Computed values

[r²SCAN] monoclinic HfO2 (P21/c), N on O's site next to Si on Hf's site, charge -1, on the O site with 4 Hf at 2.14 to 2.25 Å: Bader charge of Hf (one atom 2.7 Å from the defect's centre) = 2.63 e, Bader charge of Hf (one atom 2.8 Å from the defect's centre) = 2.63 e, Bader charge of O (mean over 2 atoms 3.1 Å from the defect's centre) = -1.33 e, Bader charge of O (one atom 3.4 Å from the defect's centre) = -1.36 e, Bader charge of Hf (one atom 3.5 Å from the defect's centre) = 2.62 e, Bader charge of O (one atom 3.6 Å from the defect's centre) = -1.28 e
[r²SCAN] HfZrO4 (Pc), Ta on Hf's site, polar orthorhombic phase, Hf and Zr in alternate (001) planes, charge +1, atom: Hf with 7 O at 2.03 to 2.24 Å, 3.8 Å from the defect: Bader charge of Hf (ground state) = 2.66 e, change in the Bader charge of Hf (from the perfect crystal) = 0.00 e
[r²SCAN] monoclinic HfO2(010) between TiN(001) electrodes, Hf atom (bonded to 5 O at 2.00 to 2.13 Å and 2 N at 2.19 to 2.62 Å; bonded to the added N; 2.7 Å into the monoclinic HfO2(010) from the electrode's outer plane) at interstitial N (2.1 Å into the monoclinic HfO2(010) from the electrode's outer plane) in a stack (remark: one small model of the interface; the stack has a lower, rebuilt form; includes a wider rearrangement of the stack; atoms move off their sites): Bader charge of Hf (ground state) = 2.58 e, gain of electrons on the atom with a core hole (in the bands within about 1 eV of the Fermi level) = 0.40
[r²SCAN] α-quartz silicon dioxide (P3_221), complex formed by fluorine incorporated on the oxygen sublattice and hafnium incorporated on the silicon sublattice, charge -1, atom: Hf with 3 O at 1.95 to 2.00 Å and 1 F at 1.97 Å, part of the defect: Bader charge of Hf (ground state) = 2.48 e